Calculated properties

A neutral Zn vacancy (VZn) in orthorhombic ScZnRhO4 [Imma] (cell size N_atoms = 28) was studied in r²SCAN+rVV10, where its net spin moment of the cell equals 1.963 μB and its largest spin moment on one atom equals 0.316 μB.